formula  system  method  remark  quadrupole coupling C_Q of ¹⁷O [MHz]
reduced-density amorphous InGaZnO$_4$ (ρ = 5.53 g cm⁻³)  O atom (bonded to 3 In at 2.03 to 2.10 Å), quenched sample no. 4, free of defects  HSE06 on r2SCAN geometries  such values missed their lab check; a learned potential made the glass  3.95